Q: What does HSE give for monoclinic Au3Cu2Ag (space group C2/m, No. 12)?
A: The volume is 16 Å³ per atom.